DFT results

* Al4P3Sb (space group R3m): DFT-PBEsol minimum optical phonon frequency ω$_{min}$ at the Γ point (imaginary modes negative) 52.15 cm-1
* Hf3ZrTiN5 (space group Imm2): PET-OMAD-S (machine-learned potential) minimum optical phonon frequency ω$_{min}$ at the Γ point (imaginary modes negative) 102.1 cm-1
* CdZn3O4 (space group C2/m), on the lattice of MgZn3O4: SevenNet-l3i5 (machine-learned potential) minimum optical phonon frequency ω$_{min}$ at the Γ point (imaginary modes negative) 107.4 cm-1
* Cs$_{2}$PdAs$_{2}$ (space group #63): DFT-PBE minimum optical phonon frequency ω$_{min}$ at the Γ point (imaginary modes negative) 31.08 cm-1